{"formula": "tetragonal BaMgBiF", "sg": "P4/nmm", "xc": "MN15-L", "conduction-band effective mass [mₑ]": 0.33}
{"formula": "Rh3PtGa2", "sg": "P2/m", "case": "+2% biaxial strain in the (001) plane", "xc": "DFT (PBEsol)", "remark": "without LO-TO splitting", "ω_max(Γ) [cm^-1]": 246}
{"formula": "monoclinic Na₂MgZrSe₄", "sg": "P2/m", "case": "+1% biaxial strain in the (010) plane, other dimensions held", "xc": "DFT (PBEsol)", "calculated direct band gap [eV]": 0.632}
{"formula": "hexagonal ScTiSnN", "sg": "P6₃mc", "xc": "DFT (PBEsol)", "compression modulus [GPa]": 136}
{"formula": "monoclinic Sr₂SnO₂SeS", "sg": "Cm", "case": "-1% biaxial strain in the (100) plane", "xc": "DFT (PBEsol)", "static εr": 16.7}
{"formula": "CsRbLi2Se2", "sg": "P4mm", "xc": "DFT (PBEsol)", "atomic volume [Å³/atom]": 27.1}
{"formula": "rhombohedral Hf₂CS", "sg": "R3̄m", "xc": "r2SCAN meta-GGA", "density of electronic states g(E) within roughly 0.2 eV on either side of the Fermi level [states/eV per atom]": 0.289, "mean Fermi velocity ⟨vF⟩ [10⁵ m/s]": 4.201, "Drude plasma energy ħω_p averaged over directions [eV]": 3.398, "intraband plasma energy for polarisation parallel to the basal plane [eV]": 4.005, "(ρλ)_avg over directions [10⁻¹⁶ Ω m²]": 23.51, "ρλ figure of merit for basal-plane transport [10⁻¹⁶ Ω m²]": 17.41}
{"formula": "trigonal Nb₃Se₂Te₄", "sg": "P3m1", "case": "at 4 GPa", "xc": "r2SCAN+rVV10", "atomic volume [Å³/atom]": 24.0}
{"formula": "tetragonal Zr₄AgGa", "sg": "I422", "xc": "HSE06 hybrid DFT", "atomic volume [Å³/atom]": 20.8}
{"formula": "tetragonal HfPt₂Ag", "sg": "I4/mmm", "xc": "DFT (PBEsol)", "bulk resistivity at room temperature [μΩ·cm]": 8.0}
{"formula": "tetragonal PdNiGe", "sg": "P4/nmm", "xc": "SevenNet-l3i5 (machine-learned potential)", "E_f [eV/atom]": -0.47}
{"formula": "tetragonal VIr₂Zn", "sg": "P4/mmm", "case": "+1% biaxial strain in the (001) plane", "xc": "AM05", "atomic volume [Å³/atom]": 13.5}
{"formula": "rhombohedral MgSc₂N", "sg": "R3̄m", "xc": "MACE-MPA-0 (machine-learned potential)", "E_f [eV/atom]": -0.98}
{"formula": "tetragonal YGaOSe₂", "sg": "P4/nmm", "case": "on the lattice of YInOSe2", "xc": "TPSS", "calculated direct band gap [eV]": 0.756}
{"formula": "monoclinic Hf₂TiS₅Se", "sg": "Cm", "xc": "PET-OMAD-S+D3(BJ) (machine-learned potential)", "E_f [eV/atom]": -1.56}
{"formula": "orthorhombic Hf₂NbNi₆Ga₃", "sg": "Immm", "xc": "SevenNet-l3i5 (machine-learned potential)", "remark": "doubtful: the cell and its end members may not have kept one structure", "formation energy referenced to the Fm3̄m phases of NbNi₂Ga and HfNi₂Ga [meV atom⁻¹]": -4.272}